Calculated properties

ScBa2NbO6 (P4/mmm), -1.6% biaxial strain in the (001) plane
functional: r2SCAN
calculated minimum direct band gap: 1.032 eV

orthorhombic WO$_3$ (Cmcm, No. 63), uniaxial strain ε = -1% along [100]
functional: HSE06@PBE
calculated minimum direct band gap: 3.154 eV
experiment: unstrained WO3 (P21/c): smallest direct gap = 3.5 eV (direct optical gap, photoelectrochemical)